First-principles data

| compound | system | functional | remark | shortest Al–O bond length [Å] | d_max(Al–O) [Å] | Al(surface)-Br(adsorbate) bond distance [Å] |
|---|---|---|---|---|---|---|
| amorphous Al2O3 with 7.2 OH per nm² | surface Al atom (bonded to 4 O, and to Br of the adsorbate; 1.4 Å below the adsorbate-free surface's top heavy atom) beside reacted SiBr4 (split into Br3HOSi (with OH from the slab, with no bond to the surface) and Br (on Al)), coverage 0.90 per nm² | r2SCAN+rVV10 | one small patch, and a learned potential made the glass; the surface is metastable, as it has a lower form; other products may be lower | 1.77 | 2.19 | 2.30 |